Simulation summary

At the DFT (r2SCAN) level, the (10-10) surface of SiP2O7 (P63/m) (ending in 2 O (out of P2O3) over P2O (out of P2O3) and 2 O) shows an outer atoms move out from slab middle (O) of 0.11 Å.
According to r²SCAN with HSE06 band edges, Sm on Mg's site in Mg2GeO4 (Imma) (site 4e at 0 0.25 0.64, in the growth that favours it most) has a formation energy with Fermi level in mid gap of 0.87 eV.
According to hybrid DFT (HSE06), a Biᵢ center in Bi₂CaO₄ (#15) has a transition level above valence band (+3/+2) of 2.15 eV, a transition level below conduction band (+3/+2) of 1.52 eV, a transition level above valence band (-1/-3) of 3.24 eV and a transition level below conduction band (-1/-3) of 0.42 eV.
According to DD-RSH-CAM, a N_O center in ZnTiB₂O₆ (#14) (atomic position 4e: 0.48, 0.54, 0.76) has a transition level above valence band (+1/0) of 2.12 eV, a transition level below conduction band (+1/0) of 3.83 eV, a transition level above valence band (0/-1) of 3.17 eV and a transition level below conduction band (0/-1) of 2.79 eV.
At the DFT (r2SCAN) level, a (112)-oriented surface of tetragonal silicon(IV) sulfide (top layer half a plane of S, then Si, from the bulk band edges) shows an electron affinity of 3.33 eV.
According to DFT (r2SCAN), a nearest-neighbor Sr_La–Hᵢ pair in hexagonal lanthanum(III) oxide (#164) has a binding energy (positive if they attract) (Sr_La(-1) + H_i(+1) → Sr_La–H_i(0)) of 0.28 eV and a binding energy (positive if they attract) (Sr_La(-1) + H_i(-1) → Sr_La–H_i(-2)) of -0.09 eV.
According to hybrid DFT (HSE06), a (101̄0)-oriented surface of Cs₃B₆H₁₂Se₄Br (#186) (top layer 2 H, then Se, B, half a plane of H, B₂H₂ and Se, from the bulk band edges) has an electron affinity of 1.54 eV.
At the DFT (r2SCAN) level, a (001)-oriented surface of monoclinic Mo₂BaTeO₉ (top layer Ba, then O, from the bulk band edges) shows an electron affinity of 2.70 eV.
According to DFT (r2SCAN), Fe interstitial migration in magnesium monoxide (net charge 0, unpaired electrons: 2) has a migration barrier (in all three dimensions) of 0.09 eV.
According to DFT (r2SCAN), the (010) surface of Ba5Nb2O10 (Cmc21) (ending in O over 2 Ba and O, from the bulk band edges) has an electron affinity of 0.50 eV.
According to r²SCAN+rVV10 with HSE06 band edges, a V_Si center in SmCsSiS₄ (#19) (at the allowed chemical potentials that minimize its formation energy) has a formation energy with Fermi level in mid gap of 1.55 eV.
According to DFT (r2SCAN), the (001) surface of Ca3Au2Ga4 (C2/m) (ending in Au over CaGa) has a work function of 3.71 eV.
At the hybrid DFT (HSE06) level, a (101̄0)-oriented surface of painite (CaAl₉ZrO₁₈B) (top layer 2 O, then O and 3 O, from the bulk band edges) shows an electron affinity of 2.20 eV.
According to DFT (r2SCAN), a (100)-oriented surface of Al₅Zn₃ (#123) (top layer Zn (out of Zn₂Al₂), then ZnAl (out of ZnAl₃), Zn₂Al (out of Zn₂Al₂) and ZnAl₃) has a work function of 4.17 eV.
According to DFT (r2SCAN), a neutral V_In center in InAuSr (#62) (μ_In at the In-rich limit) has a formation energy of 1.45 eV.
According to hybrid DFT (HSE06), an Al_Si center in NaCaSiO₄H (#4) (remark: further charges may be stable) has a transition level above valence band (0/-1) of 1.03 eV and a transition level below conduction band (0/-1) of 5.27 eV.